## rhombohedral Hf$_2$ZrCN [R3m, #160]
DFT-r2SCAN results
density of states N(E) averaged over approximately E$_F$ ± 0.2 eV: 0.677 states/eV per atom

## HfW5N6 [P-31m]
DFT-PBEsol results
density of states N(E) averaged over approximately E$_F$ ± 0.4 eV: 0.431 states/eV per atom

## cubic GeTiO$_3$ [Pm-3m, #221]
DFT-PBE results
remark: without LO-TO splitting
ω$_{max}$(Γ): 548 cm^-1

## cubic CLLC [Fm-3m, #225], using the Cs$_2$LiYCl$_6$ cell parameters
optB88-vdW results
theoretical minimum direct band gap: 4.796 eV

## orthorhombic VGeSn [Fdd2, #43]
DFT-PBEsol results
ρ: 7.939 g/cm3
mean nearest-neighbour distance: 2.662 Å
lattice parameter a: 5.169 Å
lattice constant b: 8.976 Å
c-axis length: 8.738 Å
⟨d⟩ from the Sn site to its 10 NNs: 2.858 Å

## Ti2TaMoSi4 [Pmm2], -1.5% biaxial strain in the (001) plane
PET-OMAD-S (machine-learned potential) results
mean atomic volume: 14.5 Å^3/atom

## rhombohedral SnSi$_4$Ge$_5$ [R3m, #160], under biaxial strain of -1.5% in the (0001) plane
DFT-PBE results
density of states N(E) averaged over approximately E$_F$ ± 0.2 eV: 0.076 states/eV per atom

## NaReS4 [I41/amd]
DFT-PBEsol results
remark: doubtful: it includes the strain energy of another functional's geometry
formation energy from the elements: -0.41 eV per atom

## hexagonal cadmium selenide, +1.6% biaxial strain parallel to (0001), zero out-of-plane strain
GLLB-SC results
theoretical minimum direct band gap: 1.447 eV
experiment: unstrained CdSe (P63mc): band gap = 1.73 eV (bulk)

## cubic BaK$_3$ [Fm-3m, #225]
SevenNet-l3i5 (machine-learned potential) results
mean atomic volume: 72.3 Å^3/atom

## trigonal Li$_2$RhInO$_4$ [P-3m1, #164]
DFT-PBEsol results
formation energy from the elements: -1.40 eV per atom

## tetragonal tungsten disilicide [I4/mmm, #139], -1.5% biaxial strain parallel to (001), zero out-of-plane strain
DFT-r2SCAN results
theoretical VBM–CBM gap: 0.00 eV
experiment: WSi2 (hexagonal, P6222): band gap = 0.4 eV (film, resistivity vs temperature)

## Co5Pd [Amm2]
DFT-PBEsol results
lattice parameter a: 8.115 Å
lattice constant b: 2.541 Å
c-axis length: 12.99 Å
ρ: 9.945 g/cm3
mean nearest-neighbour distance: 2.436 Å
distance from cobalt to the closest atom in its first coordination shell: 2.393 Å

## orthorhombic Cd$_3$SeTe$_2$ [Imm2, #44], under biaxial strain of +1.5% in the (010) plane
WC results
CBM effective mass: 0.05 m_e

## orthorhombic HfTiSi$_4$ [F222, #22]
optB86b-vdW results
formation energy from the elements: -0.52 eV per atom

## tetragonal NiFeCo [I4mm, #107]
MACE-MPA-0 (machine-learned potential) results
mean atomic volume: 11.3 Å^3/atom